Simulation summary

Task: estimate the r²SCAN result for an In atom (bonded to 5 O; 2.81 Å from the defect) at interstitial H (charge -1; as a hydroxyl; nearest metals Ga at 2.5 Å, Ga at 2.5 Å, Ga at 2.5 Å, Ga at 2.6 Å and In at 2.8 Å) in indium gallium oxide (amorphous, 1 In per 2 Ga) (remark: such values missed their lab check, which had only other elements; a learned potential made the glass; metals trap two of the electrons, and in HSE06 such forms are almost never as stable as charge +1; includes a lasting rearrangement of the glass; the sign means little, as η is near 1).
Answer: indium-115 quadrupolar coupling C_Q 299 MHz and electric field gradient asymmetry parameter 0.94

Task: estimate the r²SCAN result for an In atom (neighbours O at 2.02, 2.07, 2.26 and 2.27 Å; H at 1.79 Å; nearest metal Zn at 3.31 Å; 1.79 Å from the defect) at an O vacancy holding two H (charge +2; as one H on metal and a hydroxyl; the missing O was bonded to 2 In, 1 Ga and 1 Zn; nearest metals In at 2.2 Å, Zn at 2.2 Å, In at 2.3 Å, Ga at 2.3 Å and In at 3.4 Å) in amorphous In-Ga-Zn oxide (In:Ga:Zn = 5:1:3) (remark: such values missed their lab check, which had only other elements; a learned potential made the glass).
Answer: indium-115 quadrupolar coupling C_Q 247 MHz and electric field gradient asymmetry parameter 0.07

Q: What does r²SCAN with semicore states give for an In atom (bonded to 6 O at 2.03 to 2.42 Å) in amorphous In-Ga-Zn oxide (In:Ga:Zn = 2:1:1) (defect-free, quenched sample 8) (remark: such values missed their lab check, which had only other elements; a learned potential made the glass; the sign means little, as η is near 1)?
A: The indium-115 quadrupolar coupling C_Q is 364 MHz.

Q: What does HSE06 on r²SCAN geometries give for an In atom (bonded to 6 O; 3.97 Å from the defect) at an O vacancy holding two H (charge 0; as two H on metals; the missing O was bonded to 2 In and 1 Ga; nearest metals Ga at 1.8 Å, In at 2.1 Å, In at 2.5 Å, Ga at 3.0 Å and Zn at 3.0 Å) in amorphous InGaZnO_x (In/Ga/Zn molar ratio 2/3/1) (remark: such values missed their lab check, which had only other elements; a learned potential made the glass)?
A: The indium-115 quadrupolar coupling C_Q is -120 MHz.